First-principles data

Q: What does DFT (PBEsol) give for the (100) surface of WMo3C4 (Pmn21) (7.2 Å film)?
A: The work function is 4.42 eV.

Q: What does HISS give for CoTa4Si (101) (P4/mcc) (film thickness 5.8 Å)?
A: The work function is 4.30 eV.

Task: estimate the r2SCAN+SOC result for Ru5TiSi4 (110) (P4/mmm) (film thickness 6.2 Å).
Answer: work function 4.79 eV

Task: estimate the HSE06 hybrid DFT result for AuMg2Ba (11-20) (R3m) (film thickness 7.2 Å).
Answer: work function 2.48 eV